Simulation summary

1. Hf₅Si₃ (I4/mcm): r2SCAN density 11.15 g/cm³, energy above competing phases 87 meV/atom, cohesive energy 6.46 eV/atom, states at Fermi level 0.48 per eV per atom [observed: Hf5Si3 (D8_8, P63/mcm): density = 10.8 g/cm³ (possibly stabilised by C, N, O or B impurities, X-ray density)]
2. La6Ni6P16S (I-43m): r2SCAN density 5.40 g/cm³, energy above competing phases 0 meV/atom, cohesive energy 4.84 eV/atom, states at Fermi level 0.14 per eV per atom
3. Mo2C8O2NCl4 (Cmmm): r2SCAN+rVV10 density 3.31 g/cm³, energy above competing phases 73 meV/atom, cohesive energy 5.92 eV/atom, states at Fermi level 0.24 per eV per atom
4. ordered Hf₀.₇₅Ti₀.₂₅N (Pm3̄m): r2SCAN density 11.89 g/cm³, energy above competing phases 42 meV/atom, cohesive energy 7.25 eV/atom, states at Fermi level 0.35 per eV per atom
5. RhNbO4 (I41md): r2SCAN density 6.41 g/cm³, energy above competing phases 12 meV/atom, cohesive energy 5.92 eV/atom
6. LiInGa₂ (P4/mmm): r2SCAN density 5.90 g/cm³, energy above competing phases 99 meV/atom, cohesive energy 2.55 eV/atom, states at Fermi level 0.32 per eV per atom
7. Li₃Ag₂F₄ (R3̄m): r2SCAN density 5.63 g/cm³, energy above competing phases 11 meV/atom, cohesive energy 3.94 eV/atom, states at Fermi level 0.03 per eV per atom
8. Re₄NiOs₅ (Amm2): r2SCAN density 20.94 g/cm³, energy above competing phases 11 meV/atom, cohesive energy 7.52 eV/atom, states at Fermi level 0.55 per eV per atom
9. PdCdAs (F4̄3m): r2SCAN density 8.23 g/cm³, energy above competing phases 115 meV/atom, cohesive energy 2.92 eV/atom, states at Fermi level 0.39 per eV per atom
10. In₂MoS₂ (P6̄m2): vdW-DF-cx density 6.05 g/cm³, energy above competing phases 63 meV/atom, states at Fermi level 0.31 per eV per atom
11. SbTe₂ (P3̄m1): rev-vdW-DF2 density 6.55 g/cm³, energy above competing phases 59 meV/atom, states at Fermi level 0.67 per eV per atom
12. K₃In₃Si₂₀ (Pm3̄n): r2SCAN density 2.88 g/cm³, energy above competing phases 21 meV/atom, cohesive energy 4.01 eV/atom
13. ScCu2Al (Fm-3m): r2SCAN density 5.66 g/cm³, energy above competing phases -17 meV/atom, cohesive energy 4.29 eV/atom, states at Fermi level 0.37 per eV per atom
14. Gd₂SiB (Amm2): r2SCAN density 7.45 g/cm³, energy above competing phases 143 meV/atom, cohesive energy 5.29 eV/atom, states at Fermi level 0.24 per eV per atom
15. LiMgTiWO₆ (R3): r2SCAN+rVV10 density 5.85 g/cm³, cohesive energy 6.14 eV/atom, states at Fermi level 0.249 per eV per atom
16. TiNbTe₄ (P2/c): r2SCAN+D4 density 6.48 g/cm³, energy above competing phases 23 meV/atom, states at Fermi level 0.39 per eV per atom